DFT results

Calculations on a (001) slab of monoclinic CoNi<sub>5</sub> (space group #10) (film thickness 12.0 Å) with PBEsol yield a WF of 5.13 eV.